According to r2SCAN+SOC, TiAlSb (space group P4/nmm) (on the lattice of TiGaSb) has a mean density of states in a window of roughly ±0.2 eV centred on EF of 0.764 states/eV per atom.
At the DFT-r2SCAN level, CaAu2GaAl (space group I-4m2, no. 119) shows a mean density of states in a window of roughly ±0.2 eV centred on EF of 0.443 states/eV per atom, an unscreened plasma energy averaged over polarisation directions of 6.398 eV, an ab-plane unscreened plasma frequency of 6.784 eV, a Drude plasma frequency for light polarized along c of 5.545 eV, a ρ0λ averaged over transport directions of 10.22 10⁻¹⁶ Ω m² and a resistivity–mean free path product in the basal plane of 9.056 10⁻¹⁶ Ω m².
According to TASK, Ti2Mo (space group C2/m) has a mean density of states in a window of roughly ±0.2 eV centred on EF of 1.228 states/eV per atom and a ⟨vF⟩ of 3.063 10⁵ m/s.
At the PBEsol+D3(BJ) level, InGaAs2 (space group Pmm2) shows a mean density of states in a window of roughly ±0.2 eV centred on EF of 0.362 states/eV per atom.
At the DFT (LDA) level, Ni2AlGa (space group P4/mmm, no. 123) shows a mean density of states in a window of roughly ±0.2 eV centred on EF of 0.406 states/eV per atom and a ⟨vF⟩ of 6.934 10⁵ m/s.
At the optB86b-vdW level, HfAu4Zn3 (space group P4/mmm, no. 123) shows a mean density of states in a window of roughly ±0.2 eV centred on EF of 0.415 states/eV per atom.
According to DFT (LDA), Ba2IrNiO6 (space group Fm-3m, no. 225) (under biaxial strain of +2% in the (001) plane) has a mean density of states in a window of roughly ±0.2 eV centred on EF of 0.629 states/eV per atom, a spin polarization near EF of 21.84 % and a largest single-site spin moment (m_max) of 1.543 μB.
At the BEEF-vdW level, Ti2VSi2 (space group P4/mbm, no. 127) (ε_[110] = +1%, uniaxial) shows a mean density of states in a window of roughly ±0.2 eV centred on EF of 0.573 states/eV per atom, a strain energy per atom of 1.186 meV atom⁻¹ and a uniaxial stress σ (positive in tension) of 2.564 GPa.
At the r2SCAN+SOC level, Cr3MnIn2 (space group P4mm, no. 99) (remark: doubtful) shows a mean density of states in a window of roughly ±0.2 eV centred on EF of 1.166 states/eV per atom, a largest single-site spin moment (m_max) of 3.742 μB and a maximum absolute local orbital moment of 0.032 μB.
According to DFT-HSE06, Y3PtZn3Si2 (space group P-62m, no. 189) has a mean density of states in a window of roughly ±0.2 eV centred on EF of 0.317 states/eV per atom.
At the DFT-r2SCAN level, WV2C2 (space group R-3m, no. 166) shows a mean density of states in a window of roughly ±0.2 eV centred on EF of 0.710 states/eV per atom.
At the r2SCAN+SOC level, AuPbAs (space group P3m1) shows a mean density of states in a window of roughly ±0.2 eV centred on EF of 0.184 states/eV per atom.
At the SCAN level, HfZn3 (space group Pm-3m, no. 221) shows a mean density of states in a window of roughly ±0.2 eV centred on EF of 0.582 states/eV per atom and a ⟨vF⟩ of 5.053 10⁵ m/s.
At the rMS-RPBEl level, NbAuAg (space group Cmme, no. 67) shows a mean density of states in a window of roughly ±0.2 eV centred on EF of 0.384 states/eV per atom.
According to revTPSS, TiMoS3Te (space group P3m1) has a mean density of states in a window of roughly ±0.2 eV centred on EF of 0.428 states/eV per atom and a largest single-site spin moment (m_max) of 0.047 μB.
According to DFT (LDA), In4PSb3 (space group R3m, no. 160) (in the Ga4PSb3 lattice) has a mean density of states in a window of roughly ±0.2 eV centred on EF of 0.038 states/eV per atom.
According to DFT-PBEsol, CoAuIn3 (space group P3m1) (at 9 GPa) has a mean density of states in a window of roughly ±0.2 eV centred on EF of 0.315 states/eV per atom, an unscreened plasma energy averaged over polarisation directions of 4.425 eV, an ab-plane unscreened plasma frequency of 4.872 eV, a Drude plasma frequency for light polarized along c of 3.355 eV, a ρ0λ averaged over transport directions of 18.26 10⁻¹⁶ Ω m² and a resistivity–mean free path product in the basal plane of 15.25 10⁻¹⁶ Ω m².
According to DFT (LDA), NbIrCo2 (space group P4/mmm, no. 123) has a mean density of states in a window of roughly ±0.2 eV centred on EF of 0.852 states/eV per atom and a ⟨vF⟩ of 3.195 10⁵ m/s.
At the WC level, NiBi2 (space group C2/m, no. 12) shows a mean density of states in a window of roughly ±0.2 eV centred on EF of 0.460 states/eV per atom.
According to SCAN, L12-ordered Fe3Pt ((111) plane strained biaxially by +3%, remaining dimensions unchanged) has a mean density of states in a window of roughly ±0.2 eV centred on EF of 0.743 states/eV per atom, a ⟨vF⟩ of 3.317 10⁵ m/s, a spin polarization near EF of -73.44 % and a largest single-site spin moment (m_max) of 3.120 μB. Measurements on unstrained Fe3Pt (ordered fcc, Pm-3m) find an ordered moment of 2.7 μB (for Fe).
At the DFT (LDA) level, SnSiC (space group P-3m1, no. 164) (ε_[1-100] = +3%, uniaxial) shows a mean density of states in a window of roughly ±0.2 eV centred on EF of 0.112 states/eV per atom.
At the OFR2 level, CuAl2-type FeGe2 (under biaxial strain of +2.4% in the (110) plane) shows a mean density of states in a window of roughly ±0.2 eV centred on EF of 0.444 states/eV per atom, a spin polarization near EF of -3.36 % and a largest single-site spin moment (m_max) of 1.652 μB. In the lab, unstrained FeGe2 (I4/mcm) shows an ordered moment of 1 μB (for Fe, 4.2 K, approximate).
At the vdW-DF2 level, VO (space group R-3m) shows a mean density of states in a window of roughly ±0.2 eV centred on EF of 0.827 states/eV per atom and a ⟨vF⟩ of 3.980 10⁵ m/s.
According to DFT-r2SCAN, InCu2Sn4 (space group R-3m, no. 166) (under biaxial strain of +1% in the (11-20) plane) has a mean density of states in a window of roughly ±0.2 eV centred on EF of 0.373 states/eV per atom, a strain energy per atom of 1.065 meV atom⁻¹ and a mean in-plane normal stress in the tension-positive convention of 0.801 GPa.
At the DFT-r2SCAN level, LaNiCuGa (space group R3m, no. 160) (uniaxially strained by +3% along [1-100], zero transverse strain) shows a mean density of states in a window of roughly ±0.2 eV centred on EF of 0.675 states/eV per atom, a ⟨vF⟩ of 3.986 10⁵ m/s, a strain energy per atom of 7.831 meV atom⁻¹ and a uniaxial stress σ (positive in tension) of 4.229 GPa.
At the vdW-DF3-opt2 level, TiAuAl (space group Immm) shows a mean density of states in a window of roughly ±0.2 eV centred on EF of 0.879 states/eV per atom.
At the HISS level, OsGa (space group Pm-3m) (on the lattice of FeGa) shows a mean density of states in a window of roughly ±0.2 eV centred on EF of 0.635 states/eV per atom and a ⟨vF⟩ of 6.967 10⁵ m/s.
According to DFT (LDA), AgCu2Al2 (space group Cm, no. 8) has a mean density of states in a window of roughly ±0.2 eV centred on EF of 0.188 states/eV per atom.
At the r2SCAN+rVV10+SOC level, NbAuLi (space group Cmme, no. 67) (at 12 gigapascals) shows a mean density of states in a window of roughly ±0.2 eV centred on EF of 0.510 states/eV per atom.
At the LAK level, YSi (space group Cmcm, no. 63) (in the LuSi lattice) shows a mean density of states in a window of roughly ±0.2 eV centred on EF of 0.444 states/eV per atom and a ⟨vF⟩ of 4.844 10⁵ m/s.
According to DFT-r2SCAN, TiPtPd2 (space group P4/mmm, no. 123) (in the HfPtPd2 lattice) has a mean density of states in a window of roughly ±0.2 eV centred on EF of 0.448 states/eV per atom, a ⟨vF⟩ of 2.324 10⁵ m/s, an unscreened plasma energy averaged over polarisation directions of 2.553 eV, an ab-plane unscreened plasma frequency of 2.604 eV, a Drude plasma frequency for light polarized along c of 2.449 eV and a ρ0λ averaged over transport directions of 37.22 10⁻¹⁶ Ω m².
At the DFT-HSE06 level, BaPdGe3 (space group I4mm) (at 2 GPa) shows a mean density of states in a window of roughly ±0.2 eV centred on EF of 0.310 states/eV per atom.